Computed values

Q: What does ωB97M-V//ωB97X-D3(BJ) give for the gas-phase dissociation Ni(CO)2(SMe2)⁺ → Ni(CO)(SMe2)⁺ + CO (remark: not checked against measurements; far from the other functionals; the double hybrid and the other functionals disagree)?
A: The E_diss at 0 K is 0.86 eV.

Task: estimate the ωB97M-V//ωB97X-D3(BJ) result for the unimolecular decomposition MnBr(CO)3⁻ → CO + MnBr(CO)2⁻ in vacuum (remark: not checked against measurements; the double hybrid and the other functionals disagree; a ground state's spin is unsure; spin-contaminated).
Answer: E_diss at 0 K 0.89 eV